{"formula": "the reaction H2* → 2 H* on Al-terminated γ-TiAl(110) precovered with 13.9 N per nm²", "case": "1.37 nm² cell", "xc": "rev-vdW-DF2", "remark": "the layer has a lower arrangement that the search missed; the surface itself rearranges; counts from the reactant's rearranged layer; the top may be too high, as its layer is in a higher form than the reactant's; may include a further rebuilding of the surface; a lower path may have been missed", "H-H distance in the transition state (breaking bond) [Å]": 0.97, "magnitude of the transition state's imaginary frequency (rigid slab) [cm-1]": 676, "net Bader charge on the adsorbate in the transition state [e]": -0.53, "zero-point correction to the forward barrier [eV]": -0.07}
{"formula": "4H-carborundum", "sg": "P63mc", "case": "Cl_C-N_C complex, minimum-energy configuration at every charge state", "xc": "DFT-HSE06", "remark": "not checked against measurements", "transition level above valence band (+2/+1) [eV]": 2.24, "pressure coefficient of the transition level's height above the valence band (+2/+1) [meV/GPa]": 5, "pressure coefficient of the transition level's depth below the conduction band (+2/+1) [meV/GPa]": -3}
{"formula": "Cr adatom on freestanding pristine 1H-WSe2 monolayer, biaxially stretched by 2%", "xc": "HSE06+rVV10 on r²SCAN+rVV10 geometries", "remark": "not checked against measurements; assumes that the spin changes freely", "barrier to pass through the sheet from where it lands [eV]": 2.06}
{"formula": "non-crystalline Ga-Zn oxide of metal composition Ga:Zn = 1:2", "case": "O atom (bonded to 1 Ga and 3 Zn; 3.04 Å from the defect) at an O vacancy (charge 0; the missing O was bonded to 1 Ga and 3 Zn; nearest metals Zn at 1.6 Å, Zn at 1.7 Å, Ga at 1.8 Å, Zn at 2.3 Å and Zn at 3.5 Å)", "xc": "LAK on r²SCAN geometries", "remark": "such values missed their lab check; a learned potential made the glass", "quadrupole coupling C_Q of ¹⁷O [MHz]": 3.31}